Computed values

FrLiHgSe2 (I-4m2) by GGA-PBEsol => transverse speed of sound in a polycrystal 1.472 km/s, elastic Debye temperature 159.8 K
cubic GeInTe2 (#227) by PET-MAD-S 1.6 (machine-learned potential) => transverse speed of sound in a polycrystal 1.927 km/s, elastic Debye temperature 209.1 K
Fe7Pt3PdNi3 (P4mm), on the lattice of Fe7Co3PdNi3 by r²SCAN (remark: doubtful: it relaxed to a cell whose proportions differ from the given one's by over 8%) => transverse speed of sound in a polycrystal 2.156 km/s, elastic Debye temperature 319.7 K
TiVS2 (P312) by MACE-MPA-0 (machine-learned potential) => transverse speed of sound in a polycrystal 4.309 km/s, elastic Debye temperature 590.8 K